DFT results

cubic Cu₂₃Y₆ in Fm-3m, cubic was studied in DFT-r2SCAN, where its calculated band gap equals 0.00 eV.
Within vdW-DF-cx, monoclinic ScTeO₄H in P2₁/m, monoclinic is found to have a calculated band gap of 3.36 eV.
Within DFT-HSE06, orthorhombic Pa₃CsO₈ in Cmcm, orthorhombic is found to have a calculated band gap of 4.59 eV.
Within r²SCAN+U, orthorhombic AlMn₂CuO₆ in Ibca, orthorhombic is found to have a calculated band gap of 0.64 eV.
Within DFT-HSE06, GeSiO4 in P3121 is found to have a calculated band gap of 6.51 eV.
monoclinic CdPtO₄H₂ in C2/m, monoclinic was studied in r²SCAN+rVV10, where its calculated band gap equals 2.09 eV.
monoclinic In₈ZnMg₃S₁₆ in P2/m, monoclinic was studied in r²SCAN+rVV10, where its calculated band gap equals 1.39 eV.
tetragonal Nb₂SiBAs₂ in P-4m2, tetragonal was studied in DFT-r2SCAN, where its calculated band gap equals 0.00 eV.
rhombohedral Pb₂Se₃ in R-3m, rhombohedral was studied in r²SCAN+rVV10, where its calculated band gap equals 0.00 eV.
orthorhombic GaPbSr₅N₃ in Pnma, orthorhombic was studied in DFT-HSE06, where its calculated band gap equals 0.11 eV.
Within DFT-HSE06, cubic Gd₃Sb₅O₁₂ in I-43m, cubic is found to have a calculated band gap of 4.25 eV.
Within an optimally tuned hybrid with spin-orbit coupling, monoclinic CaBaLi₃PN₄ in Cc, monoclinic is found to have a calculated band gap of 4.12 eV.
Within DFT-HSE06, Mo3B2S9 in P-62m is found to have a calculated band gap of 1.73 eV.
Within DFT-HSE06, CuGaW2O8 in C2/c is found to have a calculated band gap of 2.13 eV.
hexagonal TcTa₃S₆ in P6₃/mcm, hexagonal (spin polarization neglected) was studied in DFT-r2SCAN, where its calculated band gap equals 0.00 eV.
Within DFT-HSE06, ZnSnSiO5 in P21/m is found to have a calculated band gap of 4.20 eV.